Simulation summary

| Compound | Space group | measured | Theory | ΔE<sub>f</sub> [eV/atom] |
|---|---|---|---|---|
| Ti<sub>2</sub>Hg<sub>2</sub>O | #164 | - | r2SCAN | -1.09 |
| NiFeZr<sub>4</sub>Ru<sub>3</sub>Te<sub>4</sub> | #215 | - | r²SCAN+rVV10 | -0.53 |
| Mo<sub>2</sub>GeCAs | #160 | - | r2SCAN | 0.17 |
| NaNbO<sub>3</sub> | #70 | NaNbO3 (Pbcm): formation enthalpy = -2.7277 eV/atom (298 K) | HSE06 | -2.53 |